When a Ga atom (bonded to 4 O at 1.81 to 1.86 Å) in amorphous In-Ga-Zn oxide (In:Ga:Zn = 1:2:1) (defect-free, quenched sample 5) is calculated with HSE06 on r2SCAN geometries (remark: such values missed their lab check; a learned potential made the glass), the C_Q (e²qQ/h) of ⁷¹Ga is -11.0 MHz.